Simulation summary

## Cr6 Sc1 Si6 (P6/mmm, #191)
r²SCAN results
elastic constant (C11): 376 GPa
elastic constant (C12): 114 GPa
elastic constant (C13): 95.6 GPa
elastic constant (C33): 488 GPa
elastic constant (C44): 124 GPa

## Bi1 In1 O6 Sr2 (P21/c, #14)
r²SCAN results
elastic constant (C44): 75.6 GPa
elastic constant (C55): 63.7 GPa
elastic constant (C66): 64.8 GPa
elastic constant (C15): 1.4 GPa
elastic constant (C25): -0.9 GPa
elastic constant (C35): 1.3 GPa

## Ag1 Al4 (I4/m, #87)
r²SCAN results
electrons per atom (filled shells, Ag 4d): 9.7
band centre from the Fermi level (filled shells, Ag 4d): -6.06 eV
electrons per atom (filled shells, Al 3p): 2.2
band centre from the Fermi level (filled shells, Al 3p): -4.47 eV

## Al2 Pt2 Ti1 (Pmmn, #59)
r²SCAN results
states at the Fermi level per eV per atom of its element (Ti 3d): 1.00
states at the Fermi level per eV per atom of its element (Pt 5d): 0.24
states at the Fermi level per eV per atom of its element (Al 3p): 0.28

## Eu(SH)Br (P63mc)
r2SCAN+rVV10 results
quadrupole coupling size (H): 0.155 MHz
highest NQR line (H): 0.116 MHz
field gradient Vzz (S): 16.3 ×10²¹ V/m²
field gradient's asymmetry (S): 0.00
quadrupole coupling size (S): 27.3 MHz
highest NQR line (S): 13.6 MHz

## Ca1 O4 Ru1 (Pbcn, #60)
r²SCAN results
field gradient Vzz (Ca): -0.98 ×10²¹ V/m²
field gradient's asymmetry (Ca): 0.62
quadrupole coupling size (Ca): 0.963 MHz
highest NQR line (Ca): 0.198 MHz
field gradient Vzz (Ru): 8.24 ×10²¹ V/m²
field gradient's asymmetry (Ru): 0.48

## Ag1 Ge1 Sr1 (P-6m2, #187)
r²SCAN results
states at the Fermi level: 0.36 per eV per atom

## LaMg9Zn2 (I41/amd)
r²SCAN results
unscreened plasma energy of free electrons: 3.02 eV
least unscreened plasma energy over polarisations: 2.88 eV
lowest plasmon: 10.95 eV
plasmonic quality −ε1/ε2 at 633 nm: 0.91
sunlight absorbed by an opaque piece: 26 %
daylight through a 10 nm film: 20 %

## N1 Ta1 Zr1 (P4/nmm, #129)
r²SCAN results
remark: metallic, and in good metals electrons carry most of the heat
electronic thermal conductivity by Wiedemann Franz at 300 K: 35 W/(m K)
bulk over shear modulus: 2.08
longitudinal sound speed: 5.81 km/s
transverse sound speed: 3.14 km/s
mean sound speed: 3.51 km/s
Debye temperature: 428 K
minimum lattice thermal conductivity: 1.1 W/(m K)

## Sc2Pt4GaAl (Amm2)
r²SCAN results
elastic constant (C44): 84.0 GPa
elastic constant (C55): 50.5 GPa
elastic constant (C66): 55.3 GPa

## Ge4 Ir1 Rh3 (Pm, #6)
r²SCAN results
remark: metallic, and in good metals electrons carry most of the heat
bulk over shear modulus: 2.66
longitudinal sound speed: 4.89 km/s
transverse sound speed: 2.44 km/s
mean sound speed: 2.74 km/s
Debye temperature: 329 K
minimum lattice thermal conductivity: 0.89 W/(m K)

## Cu4 Hf3 (I4/mmm, #139)
r²SCAN results
electrons outside the atoms per formula unit: 0.30

## Al1 Ga3 Se4 (P63mc, #186)
r2SCAN+rVV10 shifted to the HSE06 gap results
refractive index at 589 nm (across c): 2.84
refractive index at 589 nm (along c): 2.88

## CaAu6Al (P4/mmm)
r²SCAN results
resistivity times mean free path along worst axis: 17.2 ×10⁻¹⁶ Ω m²

## Br1 Cl1 Np2 O2 (P4mm, #99)
r2SCAN+U results
mean Bader charge (Np): 2.11 e
mean Bader charge (O): -1.35 e
mean Bader charge (Br): -0.73 e
mean Bader charge (Cl): -0.79 e

## F6 Np1 Rb2 (P-31m, #162)
r²SCAN results
net magnetic moment: 0.33 μB/atom

## Mn1 O8 Sb2 Sn1 (Cmmm, #65)
r2SCAN+U results
bulk modulus: 185 GPa

## tsumoite (BiTe)
r2SCAN+rVV10 results
mean Bader charge (Bi): 0.53 e
mean Bader charge (Te): -0.53 e

## F5 Fe3 O1 (C2/m, #12)
r2SCAN+U results
elastic constant (C44): 34.3 GPa
elastic constant (C55): 62.7 GPa
elastic constant (C66): 33.9 GPa
elastic constant (C15): -9.2 GPa
elastic constant (C25): 33.7 GPa
elastic constant (C35): -9.4 GPa

## (NH4)2C4O4 (P21/c, #14)
r2SCAN+rVV10 results
nearest neighbours (H–N): 1.03 Å
nearest neighbours (C–O): 1.25 Å

## Pd9 Sc1 Zr2 (P4/mmm, #123)
r²SCAN results
mean Bader charge (Sc): 1.66 e
mean Bader charge (Zr): 1.81 e
mean Bader charge (Pd): -0.59 e

## In5 Pt2 Sc4 (P2/m, #10)
r²SCAN results
remark: metallic, and in good metals electrons carry most of the heat
bulk over shear modulus: 1.91
longitudinal sound speed: 4.13 km/s
transverse sound speed: 2.29 km/s
mean sound speed: 2.55 km/s
Debye temperature: 274 K
minimum lattice thermal conductivity: 0.63 W/(m K)

## Cu1 Se8 V4 (F-43m, #216)
r²SCAN results
elastic constant (C11): 96.6 GPa
elastic constant (C12): 50.5 GPa
elastic constant (C44): 20.8 GPa

## Cu3 K3 Nb2 Se8 (C2/c, #15)
r2SCAN+rVV10 results
hole mass (along b): 0.92 m_e
hole mass (at 3° from the normal to the ab plane): 12 m_e
hole mass (at 3° from a): 18 m_e

## Ac1 As1 Mn1 O6 (P312, #149)
HSE results
calculated band gap: 4.26 eV

## Ag5 O4 P1 Se1 (P4/nmm, #129)
r²SCAN results
field gradient Vzz (Se): 7.35 ×10²¹ V/m²
field gradient's asymmetry (Se): 0.00

## O2 S1 Sc2 (P63/mmc, #194)
r²SCAN results
bulk modulus: 151 GPa

## La2Mg7 (R-3m)
r²SCAN results
plasma frequency: 2.77 eV
rms Fermi velocity: 3.26 ×10⁵ m/s
resistivity times mean free path: 22.3 ×10⁻¹⁶ Ω m²
lowest plasma frequency: 2.66 eV
highest plasma frequency: 2.96 eV
resistivity times mean free path along best axis: 19.5 ×10⁻¹⁶ Ω m²

## Sr16V12O39 (P1)
r2SCAN+U results
volume: 12.5 Å³/atom

## Mg1 Rh1 Sr1 (P4/nmm, #129)
r²SCAN results
interband ε2 (3 eV): 9.0
interband ε2 (5 eV): 2.4

## CsLaSeS (R3m)
r2SCAN + spin-orbit coupling results
valence split off energy: 0.28 eV
valence spin splitting: 0.00 meV
conduction spin splitting: 0.00 meV

## Ca2Pd3Sb (R-3m)
r²SCAN results
resistivity times mean free path along worst axis: 20.1 ×10⁻¹⁶ Ω m²